With CCSD(T)//ωB97X-D3(BJ), we obtain for gas-phase SH⁺ formation via e⁻ + Sb(SH)2 → Sb(SH) + SH⁺ + 2e⁻ (remark: not checked against measurements) a thermochemical threshold energy at 0 K of 12.72 eV.
With r2SCAN-D4//ωB97X-D3(BJ), we obtain for the gas-phase dissociative ionization e⁻ + GeF4(OMe2) → GeF3(OMe2) + F⁺ + 2 e⁻ (remark: not checked against measurements) a thermochemical threshold energy at 0 K of 22.67 eV.
Calculations on the gas-phase dissociative ionization e⁻ + As(NMe2) → As + NMe2⁺ + 2 e⁻ with PBE0-D3(BJ)//ωB97X-D3(BJ) (remark: not checked against measurements; a ground state's spin is unsure; the ion is taken intact, though it has a lower isomer) yield a thermochemical threshold energy at 0 K of 10.89 eV.
Calculations on the gas-phase dissociative ionization e⁻ + SnH2(NMe2)2 → SnH2(NMe2) + NMe2⁺ + 2 e⁻ with PBE0-D3(BJ)//ωB97X-D3(BJ) (remark: not checked against measurements; a ground state's spin is unsure; the ion is taken intact, though it has a lower isomer) yield a thermochemical threshold energy at 0 K of 10.97 eV.
Calculations on the gas-phase dissociative ionization e⁻ + HfCp(NMe2) → Hf(NMe2) + Cp⁺ + 2 e⁻ with PBE0-D3(BJ)//ωB97X-D3(BJ) (remark: not checked against measurements) yield a thermochemical threshold energy at 0 K of 12.40 eV.
With r2SCAN-D4//ωB97X-D3(BJ), we obtain for the gas-phase dissociative electron attachment e⁻ + Se(SiH3)Cl → SeCl + SiH3⁻ (remark: not checked against measurements) a thermochemical threshold energy at 0 K of 1.58 eV.
Calculations on the gas-phase ion-pair formation e⁻ + InEt2Cl → InEt2⁺ + Cl⁻ + e⁻ with B2GP-PLYP-D3(BJ)//ωB97X-D3(BJ) (remark: not checked against measurements) yield a thermochemical threshold energy at 0 K of 6.44 eV.
With r2SCAN-D4//ωB97X-D3(BJ), we obtain for the Cl⁻ + CFBrI⁺ ion-pair channel of gas-phase CFClBrI under electron impact (remark: not checked against measurements) a thermochemical threshold energy at 0 K of 7.25 eV.
With PBE0-D3(BJ)//ωB97X-D3(BJ), we obtain for the electron-induced dipolar dissociation of gaseous CF3OH into CF3O⁻ and H⁺ (parent molecule: trifluoromethanol) (remark: not checked against measurements) a thermochemical threshold energy at 0 K of 14.18 eV.
With PBE0-D3(BJ)//ωB97X-D3(BJ), we obtain for Cl-atom loss on electron ionization of gaseous SiCl(OH) (products: Si(OH)⁺ + Cl + 2 e⁻) (remark: not checked against measurements) a thermochemical threshold energy at 0 K of 11.36 eV.
Calculations on the gas-phase dissociative electron attachment e⁻ + MeSO3H → CH3SO3 + H⁻ (parent molecule: methanesulfonic acid) with r2SCAN-D4//ωB97X-D3(BJ) (remark: not checked against measurements) yield a thermochemical threshold energy at 0 K of 3.51 eV.
With ωB97M-V//ωB97X-D3(BJ), we obtain for the gas-phase ion-pair formation e⁻ + TaH2F3 → TaH2F2⁺ + F⁻ + e⁻ (remark: not checked against measurements) a thermochemical threshold energy at 0 K of 10.46 eV.
With B2GP-PLYP-D3(BJ)//ωB97X-D3(BJ), we obtain for the gas-phase dissociative ionization e⁻ + ZrCl4(OMe2) → ZrCl4⁺ + Me2O + 2 e⁻ (remark: not checked against measurements) a thermochemical threshold energy at 0 K of 12.10 eV.
Calculations on the gas-phase dissociative electron attachment e⁻ + MoCl2Br2 → MoClBr2 + Cl⁻ with ωB97M-V//ωB97X-D3(BJ) (remark: not checked against measurements) yield a thermochemical threshold energy at 0 K of -0.26 eV.
Calculations on the gas-phase dissociative ionization e⁻ + AlCpH → AlH + Cp⁺ + 2 e⁻ with CCSD(T)//ωB97X-D3(BJ) (remark: not checked against measurements) yield a thermochemical threshold energy at 0 K of 10.47 eV.
With CCSD(T)//ωB97X-D3(BJ), we obtain for the gas-phase dissociative electron attachment e⁻ + TaEtCl2 → TaEtCl⁻ + Cl (remark: not checked against measurements; a ground state's spin is unsure) a thermochemical threshold energy at 0 K of 3.83 eV.
With ωB97M-V//ωB97X-D3(BJ), we obtain for the gas-phase ion-pair formation e⁻ + NEtMe → NEt⁺ (rearranged) + CH3⁻ + e⁻ (parent molecule: ethylmethylaminyl radical) (remark: not checked against measurements) a thermochemical threshold energy at 0 K of 9.97 eV.
Calculations on the gas-phase dissociative electron attachment e⁻ + GaMe2(hfac) → GaMe(hfac) + CH3⁻ (hfac: hexafluoroacetylacetonato) with r2SCAN-D4//ωB97X-D3(BJ) (remark: not checked against measurements) yield a thermochemical threshold energy at 0 K of 2.89 eV.
With ωB97M-V//ωB97X-D3(BJ), we obtain for Cl-atom loss on electron ionization of gaseous TiCl2(OH) (products: TiCl(OH)⁺ + Cl + 2 e⁻) (remark: not checked against measurements) a thermochemical threshold energy at 0 K of 12.06 eV.
Calculations on dissociative electron capture by gaseous HNiPr2 to give NiPr2 + H⁻ (parent molecule: diisopropylamine) with PBE0-D3(BJ)//ωB97X-D3(BJ) (remark: not checked against measurements) yield a thermochemical threshold energy at 0 K of 3.23 eV.
With PBE0-D3(BJ)//ωB97X-D3(BJ), we obtain for the gas-phase dissociative electron attachment e⁻ + Si(vinyl)Cl → SiCl⁻ + C2H3 (remark: not checked against measurements) a thermochemical threshold energy at 0 K of 2.20 eV.
With ωB97M-V//ωB97X-D3(BJ), we obtain for the ion-pair process e⁻ + Mo(C6H6)(CO)2 → [Mo(CO)2]⁻ + [C6H6]⁺ + e⁻ (gas phase) (remark: not checked against measurements) a thermochemical threshold energy at 0 K of 10.95 eV.
With PBE0-D3(BJ)//ωB97X-D3(BJ), we obtain for the gas-phase DEA pathway of MoCl2(CO) with MoCl2⁻ as the ionic fragment and CO as the neutral fragment (remark: not checked against measurements; a ground state's spin is unsure) a thermochemical threshold energy at 0 K of -1.17 eV.
Calculations on the gas-phase dissociative electron attachment e⁻ + SiMe(NH2)3 → SiMe(NH2)2 + NH2⁻ with ωB97M-V//ωB97X-D3(BJ) (remark: not checked against measurements) yield a thermochemical threshold energy at 0 K of 4.17 eV.